{"compound": "tetragonal ScAu3", "space_group": "#139", "method": "r²SCAN", "field gradient Vzz (Sc) [×10²¹ V/m²]": 0.84, "field gradient's asymmetry (Sc)": 0.00, "quadrupole coupling size (Sc) [MHz]": 4.45, "highest NQR line (Sc) [MHz]": 0.953}